Computed values

Task: estimate the r2SCAN+SOC result for a neutral Ag-on-Hf antisite in HfAgZn in P-62m (27-atom cell, from the pure elements) (remark: doubtful: it includes the strain energy of another functional's geometry).
Answer: defect formation energy 0.78 eV

Task: estimate the DFT (r2SCAN) result for the (001) surface of Ru4Ni3 in C2/m (7.6 Å film).
Answer: electron work function 4.77 eV

Q: What does hybrid DFT (HSE06) give for a (100) film of Ru2Co3 (about 11 Å thick ({211} on the underlying cubic axes), with Ag for the outermost Ru)?
A: The magnetization M is 1.56 Bohr magnetons per atom.

Task: estimate the HISS result for tetragonal ordered MgS0.5Te0.5 (110) in I-42d (8.6 Å thick).
Answer: theoretical band gap 3.82 eV

Q: What does DFT (r2SCAN) give for orthorhombic La2IrPd (010) in Amm2 (5.9 Å thick)?
A: The surface energy σ is 1.23 J m-2.

Q: What does r2SCAN+rVV10 give for Ca2Zn2SO3 in Pmm2?
A: The me* is 0.32 mₑ.

Q: What does DFT (r2SCAN) give for monoclinic AgInSTe (010) in Cc (8.6 Å thick)?
A: The surface energy σ is 0.35 J m-2.

Q: What does DFT-LDA give for Mg on the Zn site (MgZn) in rhombohedral Sc4AgZn2In in R-3m (site fraction 1/8)?
A: The electronic density of states near the Fermi level (within about 0.4 eV) is 0.924 states/eV per atom.

Task: estimate the r2SCAN+rVV10 result for Pt on the Rh site (PtRh) in monoclinic RhTaO4 in P2/c (site fraction 1/4).
Answer: substitution energy E_sub 2.11 eV

Task: estimate the DFT (r2SCAN) result for a neutral vacant Au site (VAu) (site 1 of 2) in tetragonal Pd12Au3Sb in P4/mmm (calculated in a cell of 32 atoms).
Answer: electronic density of states near the Fermi level (within about 0.4 eV) 0.977 states/eV per atom

Q: What does MS-B86bl give for Y substituting for Zr (site 1 of 2) in ZrPdAs in P63/mmc (1 in 16) (remark: doubtful: it includes the strain energy of another functional's geometry)?
A: The substitution energy E_sub is -0.99 eV.

Q: What does GW (G0W0@r2SCAN) give for Ru on the Ge site (RuGe) in tetragonal GeS2 in I-42d (site fraction 1/10)?
A: The theoretical largest spacing between adjacent energy levels near the Fermi level is 1.436 eV and the theoretical energy of the lowest unoccupied state relative to the highest occupied state is 1.436 eV.
As measured, undoped GeS2 (phase not stated) has a band gap of 3.4 eV.

Task: estimate the DFT (PBEsol) result for Ca3PClIBr in Pmmm.
Answer: formation enthalpy -1.81 eV per atom

Task: estimate the DFT (r2SCAN) result for a neutral Zr-on-Al antisite in Zr3IrRhNiAl3 in P3 (27-atom cell).
Answer: mean radial shift ⟨Δr⟩ of the defect's first neighbours (negative if inward) 0.068 Å and largest host-atom relaxation distance 0.166 Å

Task: estimate the mBEEF result for a neutral vacant C site (VC) in tetragonal Al4CN2O in I-42m (40-atom supercell, elemental reference states) (remark: doubtful: it includes the strain energy of another functional's geometry).
Answer: defect formation energy 4.36 eV

Task: estimate the EV93 result for tetragonal VPd5Cu4 (101) in P4/mmm (11.8 Å thick).
Answer: magnetization M 0.15 Bohr magnetons per atom

Q: What does rev-vdW-DF2 give for monoclinic HfZr2S3Se3 in Cm?
A: The mean atomic volume is 23.6 Å³ per atom.

Task: estimate the hybrid DFT (HSE06) result for CoPd3Si4 in Pm.
Answer: electronic density of states near the Fermi level (within about 0.4 eV) 0.204 states/eV per atom

Task: estimate the hybrid DFT (HSE06) result for tetragonal CuGa2AsS2 in I-4m2.
Answer: theoretical energy of the lowest unoccupied state relative to the highest occupied state 1.195 eV

Task: estimate the DFT-LDA result for trigonal Na2MoF6 in P-31m (remark: doubtful: it includes the strain energy of another functional's geometry).
Answer: formation enthalpy -3.00 eV per atom

Q: What does hybrid DFT (HSE06) give for gamma-MoNi3 (001) (4.4 Å thick)?
A: The theoretical band gap is 0.00 eV.

Q: What does DFT (PBEsol) give for a neutral vacant Ca site (VCa) in orthorhombic Ba5Ca in Amm2 (calculated in a cell of 36 atoms)?
A: The electronic density of states near the Fermi level (within about 0.4 eV) is 1.633 states/eV per atom.

Q: What does DFT (r2SCAN) give for hexagonal Ti4InC2P in P-6m2?
A: The mean atomic volume is 13.8 Å³ per atom.

Q: What does SG4 give for orthorhombic Zr3Ni4Si3Ge in Imm2?
A: The mean atomic volume is 14.1 Å³ per atom.